Formula; Case; Theory; Remark; Result
hydroxylated monoclinic HfO2(-111), with 2.3 terminal OH and 2.3 bridging OH per nm², after replacing 3.1 OH per nm² by F; 1.31 nm² cell; r²SCAN+rVV10; -; "Bader charge state (average net charge) of newly added F attached to 1 Hf -0.73 e; average F–Hf distance for added F with 1 bonded Hf neighbours 1.936 Å"
α-cristobalite SiO₂(101) hydroxylated with 4.9 single silanols per nm², with F in place of 3.7 OH per nm²; surface area of 1.63 nm² per cell; r²SCAN+rVV10; -; "Bader charge state (average net charge) of newly added F attached to 1 Si -0.86 e; average F–Si distance for added F with 1 bonded Si neighbours 1.571 Å"
monolayer H-terminated Si(111) (one H per top Si atom) after adsorbing 2.6 HF molecules per nm²; surface area of 1.15 nm² per cell; r²SCAN+rVV10; a rebuilt layer, which a real surface needn't reach; "Bader charge state (average net charge) of newly added F attached to 1 Si -0.87 e; average F–Si distance for added F with 1 bonded Si neighbours 1.581 Å"